DFT results

Q: What does HSE06 give for CoO<sub>2</sub> [Pbcn]?
A: The electronic band gap at the HSE06 level is 0.11 eV.

Q: What does HSE06 give for YMnO<sub>3</sub> [P2<sub>1</sub>/m]?
A: The electronic band gap at the HSE06 level is 3.15 eV.
In experiments on YMnO3 (hexagonal, P63cm), the optical gap is 1.28 eV (single crystal, 298 K, absorption edge).

Q: What does HSE06 give for Fe<sub>2</sub>CrO<sub>4</sub> [Imma]?
A: The electronic band gap at the HSE06 level is 1.48 eV.

Q: What does HSE06 give for CrNpS<sub>3</sub> [Pnma]?
A: The electronic band gap at the HSE06 level is 0.79 eV.

Task: estimate the HSE06 result for Li<sub>2</sub>MnReO<sub>6</sub> [R3].
Answer: electronic band gap at the HSE06 level 0.92 eV

Q: What does HSE06 give for EuMgHF3 [Cmc21]?
A: The electronic band gap at the HSE06 level is 3.63 eV.

Task: estimate the HSE06 result for Sr<sub>5</sub>Cr<sub>4</sub>O<sub>9</sub> [Amm2].
Answer: electronic band gap at the HSE06 level 2.45 eV

Q: What does HSE06 give for Fe<sub>2</sub>VO<sub>4</sub> [Imma]?
A: The electronic band gap at the HSE06 level is 1.46 eV.

Q: What does HSE06 give for Li<sub>3</sub>Cr<sub>2</sub>O<sub>5</sub> [P1]?
A: The electronic band gap at the HSE06 level is 1.87 eV.

Task: estimate the HSE06 result for LiFeS<sub>2</sub> [P1].
Answer: electronic band gap at the HSE06 level 2.37 eV

Task: estimate the HSE06 result for CuFe2O4 [Cm].
Answer: electronic band gap at the HSE06 level 1.22 eV

Q: What does HSE06 give for KBaTiOsO6 [P4/nmm]?
A: The electronic band gap at the HSE06 level is 1.14 eV.